monoclinic PdBr$_3$ in C2/m, monoclinic, atomically thin sheet, number of layers: 1
functional: TASK
remark: doubtful: the average over energy may be far from the value at the Fermi level itself, and can even change the other way
DOS within ~0.2 eV of E$_F$: 1.486 states/eV per atom

cubic Ti$_3$In in Fm$\bar{3}$m, cubic
functional: DFT-HSE06
DOS within ~0.4 eV of E$_F$: 0.559 states/eV per atom
spin polarisation in the vicinity of the Fermi level: -15.78 %
maximum site-projected spin moment: 1.744 μ_B

monoclinic Y$_3$Au$_4$Ga$_2$(1 1 0) slab in C2/m, monoclinic, 8.2 Å thick film
functional: optB88-vdW
remark: doubtful: it includes the strain energy of another functional's geometry
surface energy: 1.44 J/m2

cubic Mn$_3$Co in Fm$\bar{3}$m, cubic
functional: DFT-r2SCAN
calculated E$_{gap}$: 0.00 eV